rev-vdW-DF2//r²SCAN+rVV10 gives the reaction HCl(g) → Cl(surface) + 1/2 H2(g) on Ag(111) slab, initially bare, with Cl surface coverage of 4.6 atoms per square nanometre (0.86 nm^2 surface supercell) (remark: r2SCAN+rVV10 missed its lab check) an avg. reaction energy, zero to current coverage of -0.82 eV.
PBEsol predicts that the band of the symmetric B-H stretch of BH2 bonded to two Ge (one mode per cell) at the reacting site after the step BH3(g) → BH2* + H* (at the two atoms of one dimer (bare Ge and bare Ge)) on silicon (001) (clean, 2x1 reconstruction) (supercell cross-section 2.4 nm²) (remark: the product may have lower forms) has a harmonic vibrational frequency of 2450 1/cm.
HSE06-D3(BJ)//r²SCAN+rVV10 predicts that the reaction InCl3* → In vacancy + InCl3(g) at a top In atom (originally bonded to 3 O and 3 F) on fluorinated bixbyite In2O3(111), F areal density 3.4 × 10¹⁴ cm⁻² (1.78 nm^2 surface supercell) (remark: not checked against measurements; a state may be metastable) has an etch product desorption energy of 5.65 eV.
optB88-vdW//rev-vdW-DF2 predicts that *CH3C(CH3)NCCH2 → *CH3C(CH2)NCCH2 + *H on CoSi2(111) (Si-terminated) (remark: the same calculation in rev-vdW-DF2 missed its lab check) has a reaction barrier measured from the adsorbed reactant of 0.84 eV.
HSE06 + Boltzmann transport with a constant relaxation time predicts that Ta5N6 [P63/mcm, hexagonal] (relaxed using the r2SCAN functional) (remark: the same calculation in r2SCAN missed its lab check on Hall coefficients for a constant mean free path; a component's sign depends on the scattering that is assumed) has an ordinary Hall coefficient for B ∥ a and ωcτ ≪ 1 at 295 K (RH < 0 for electrons) of -7.63 ×10⁻¹⁰ m³/C, an initial slope dρ_H/dB of the ordinary Hall resistivity at 295 K for B ∥ c (negative if electron-like) of -2.47 ×10⁻¹⁰ m³/C and a direction-averaged initial slope dρ_H/dB of the ordinary Hall resistivity at 295 K (negative if electron-like) of -5.91 ×10⁻¹⁰ m³/C.
r²SCAN+rVV10 predicts that a rutile cell of 8 TiO2 formula units with substitution of 1 Al for Ti and 1 F for O ((001) epilayer, +2% biaxial strain, most stable atomic arrangement identified, sp. gr. Cm) (remark: not checked against measurements) has an effective coordination number (ECoN) of Ti of 5.6, a maximum Ti displacement from the ideal position of 0.26 Å, a maximum O displacement from the ideal position of 0.08 Å and a maximum F displacement from the ideal position of 0.10 Å.
RPBE on rescaled r²SCAN geometries predicts that a freestanding (110) thin film (t = 2.95 nm) of RuAl (ruthenium aluminide) [Pm-3m, cubic] (14 monolayers) (remark: not checked against measurements) has an energy ΔE above the bulk crystalline phase (T = 0 K) of 0.119 eV atom⁻¹ and an energy relative to bulk, normalised to the nominal surface area (T = 0 K) of 2.07 J/m^2.
LDA gives polar orthorhombic (Pca21) HfO2 with Gd on 3.12% of the cation sites and Ta on 3.12% of the cation sites (stress-free, one quasi-random Hf30GdTaO64 cell, single domain, axis 1 the long one and 3 along the polarization as counted from fluorite) (remark: not checked against measurements) an e33 of -1.51 C m⁻², an e31 of -1.34 C m⁻², an e32 of -1.38 C m⁻², an e15 of -0.16 C m⁻² and an e24 of 0.73 C m⁻².